First-principles data

With r²SCAN, we obtain for an O atom (bonded to 2 Ga and 1 Zn; 3.62 Å from the defect) at interstitial H (charge -1; as a hydroxyl; nearest metals Zn at 2.6 Å, Zn at 2.6 Å, In at 2.7 Å, Ga at 2.8 Å and Ga at 3.1 Å) in reduced-density amorphous InGaZnO4 (ρ = 4.75 g cm⁻³) (remark: not checked against measurements; a learned potential made the glass; metals trap two of the electrons, and in HSE06 such forms are almost never as stable as charge +1; without the cell's charged background, about 0.2 eV higher per unit of positive charge; with the core hole its sign may differ) an O 1s XPS binding energy shift (initial-state approximation) referenced to the mean of all O sites in the defect-free film of -0.30 eV and an initial-state O 1s core-level shift (CLS) from the same atom's binding energy in the pristine structure of -0.12 eV.